DFT results

1. LaHg$_2$ (space group P6/mmm): r2SCAN bulk modulus 58 GPa
2. L12 ScIr3 (space group Pm-3m): r2SCAN bulk modulus 265 GPa
3. BaRu$_2$Sb$_2$ (space group I4/mmm): r2SCAN bulk modulus 62 GPa
4. TlC$_4$F (space group P1): r2SCAN+rVV10 bulk modulus 79 GPa
5. Zr$_5$Pb$_3$Se (space group P6$_3$/mcm): r2SCAN bulk modulus 110 GPa
6. cubic Laves phase GdPt$_2$: PBE bulk modulus 158 GPa
7. BaRh$_2$Sb$_2$ (space group I4/mmm), without spin polarization: r2SCAN bulk modulus 65 GPa
8. Na$_3$BiMg$_2$O$_6$ (space group C2/m): r2SCAN bulk modulus 97 GPa
9. cesium aluminum molybdate (CsAlMo$_2$O$_8$) (space group P$\bar{3}$m1): r2SCAN bulk modulus 37 GPa
10. ReRu (space group Pmma): r2SCAN bulk modulus 367 GPa
11. LiAl$_3$ (space group P6$_3$/mmc): r2SCAN bulk modulus 67 GPa
12. PdTeI (space group P4$_2$/mmc): r2SCAN bulk modulus 30 GPa
13. Eu$_2$MgAg (space group Amm2): PBE bulk modulus 23 GPa
14. kesterite-type Cu$_2$ZnSiTe$_4$: r2SCAN+rVV10 bulk modulus 60 GPa
15. CeYS$_2$ (space group R$\bar{3}$m): PBE bulk modulus 85 GPa
16. Rb2NiO2 (space group I4/mmm): r2SCAN+rVV10 bulk modulus 32 GPa
17. CeRuRh$_2$B (space group P4/mmm): r2SCAN bulk modulus 201 GPa
18. CeCo2Si2 (space group I4/mmm), NSP calculation: r2SCAN bulk modulus 146 GPa
19. LiCoSn$_4$ (space group I4/mcm): r2SCAN bulk modulus 63 GPa
20. La$_2$U$_3$O$_{12}$ (space group P$\bar{3}$m1): r2SCAN bulk modulus 170 GPa
21. MgMoN2 (space group P63/mmc): r2SCAN bulk modulus 264 GPa
22. TiFeGe (space group Pnma), no spin: r2SCAN bulk modulus 174 GPa
23. LuScCd (space group P63/mmc): r2SCAN bulk modulus 64 GPa
24. β-cobalt oxyhydroxide: r2SCAN bulk modulus 236 GPa
25. YNiAlSi (space group Cmc21): r2SCAN bulk modulus 104 GPa
26. TiMo$_2$C$_3$ (space group P6$_3$/mmc): r2SCAN bulk modulus 332 GPa
27. tetragonal Nd$_2$MoO$_6$ (space group I4$_1$/acd): r2SCAN+rVV10 bulk modulus 119 GPa
28. Mo$_2$NH (space group Imma): r2SCAN bulk modulus 308 GPa
29. LiScBe$_2$Si$_2$ (space group P$\bar{3}$m1): r2SCAN bulk modulus 87 GPa
30. Tl2HgO2 (space group C2/m): r2SCAN+rVV10 bulk modulus 29 GPa
31. YPt$_2$In (space group Fm$\bar{3}$m): r2SCAN bulk modulus 133 GPa
32. cubic magnesium silicide: r2SCAN bulk modulus 58 GPa; vs observed: bulk modulus 55 GPa